Calculated properties

Ba2Au4InSi3 in P-4m2; AM05; enthalpy of formation -0.50 eV atom⁻¹
Ag1 W2 in Fmmm; EAM (force field); bulk modulus B 203 GPa
Co7 Pd1 in P-6m2, -0.5% (10-10) biaxial strain; MACE-MPA-0 (machine-learned potential); cell volume per atom 11.5 Å³/atom
Pb3 S1 Te2 in P3m1; MS1 (remark: doubtful: it includes the strain energy of another functional's geometry); enthalpy of formation -0.28 eV atom⁻¹
beta-CsPbBr3, +1.2% (001) biaxial strain; PET-MAD-S 1.6 (machine-learned potential); strain energy 1.383 meV atom⁻¹; average in-plane stress (tensile positive) 0.452 GPa
Mg8SSe7 in P3m1, -3% biaxial strain in the (0001) plane; revPBE0; calculated minimum direct band gap 4.480 eV
Ga4 Mn3 in Immm; GGA-PBEsol; density 7.740 g/cm^3; average nearest-neighbor distance 2.482 angstrom; unit-cell parameter a 2.705 angstrom; b 4.040 angstrom; lattice parameter c 17.42 angstrom; average distance from the Mn site to its first coordination shell 2.687 angstrom
Mo1 Nb4 Si3 in I4/mcm; GGA-PBEsol; density of states N(E) averaged over approximately EF ± 0.4 eV 0.589 states/eV per atom
Mn2Pd3Ni3 in Pmmm; HISS (remark: doubtful: it relaxed to a cell whose proportions differ from the given one's by over 8%); calculated energy gap 0.00 eV
C2 In1 Sn1 Ti4 in P-6m2; PET-OMAD-S (machine-learned potential); bulk modulus B 131 GPa
Pt1 S2 Se2 V1 in Pm; HSE06+D3(BJ); magnetization M 0.17 Bohr magnetons per atom
Al5 Ir2 Ta1 in I4/mmm; GGA-PBEsol; elastic stiffness c33 258.4 GPa; elastic stiffness c44 105.1 GPa; Poisson's ratio (Hill) 0.246; longitudinal wave speed cL in a polycrystal 5.612 km s⁻¹; transverse sound velocity vt of the polycrystalline aggregate 3.258 km s⁻¹; ΘD (elastic) 438.8 K
Ba4 Ir1 Se6 in R-3c; MACE-MPA-0 (machine-learned potential) (remark: without LO-TO splitting); ω_max(Γ) 168 cm-1
ordered Ba0.5Ca0.5AgAs in P-3m1; PET-OMat-S (machine-learned potential) (remark: without LO-TO splitting); ω_max(Γ) 184 cm-1
Ba3 Fe2 Nb1 S9 in P-3m1, at a pressure of 0.5 GPa; GGA-PBEsol; magnetization M 0.44 Bohr magnetons per atom
Au4 Mg1 Sc1 Zn2 in R-3m, ordered R-3m structure with 50% unlike-atom pairs; r²SCAN; calculated energy gap 0.00 eV